Compound; Symmetry; Method; Average volume per atom [A^3/atom]
SiSeH2; P4/mmm, #123; rev-vdW-DF2; 13.8